Calculated properties

At the DFT (r2SCAN) level, Zr₃Ir₂Si₄ (C2/m, no. 12) shows a ⟨d⟩ from the Ir site to its 4 NNs of 2.388 angstrom.